low-density non-crystalline InGaZnO4 (mass density 5.53 g/cm³), Ga atom (bonded to 4 O at 1.83 to 1.87 Å), quenched structure 8, no defects by LAK on r2SCAN geometries (remark: such values missed their lab check; a learned potential made the glass) -> nuclear quadrupole coupling constant C_Q of ⁷¹Ga -14.5 MHz